WSe2 (2H polytype, P63/mmc) containing 6.7×10²⁰ Sn atoms per cm³ on 4.17% of its W lattice sites (bulk layered crystal, periodic array of neutral dopants, at the undoped r2SCAN+rVV10 lattice, site symmetry -6m2, no spin-orbit coupling) was studied in TASK on r2SCAN+rVV10 geometries (remark: not checked against measurements; another form is close in energy, and other methods may prefer it; one dopant per cell can't show mixed charge states), where its free-carrier-to-dopant ratio n_free/N_dop (carriers in host bands) equals 0.00.